Task: estimate the LAK on r²SCAN geometries result for the 24 Ga atoms in amorphous mixed oxide of indium, gallium and zinc in the atomic proportions 3:2:1 (pristine, quenched model 8) (remark: such values missed their lab check; a learned potential made the glass).
Answer: mean size of the quadrupole coupling C_Q of ⁷¹Ga (over all) 14.6 MHz, mean size of the quadrupole coupling C_Q of ⁷¹Ga (over the 15 bonded to 4 O) 15.9 MHz and mean size of the quadrupole coupling C_Q of ⁷¹Ga (over the 9 bonded to 5 O) 12.5 MHz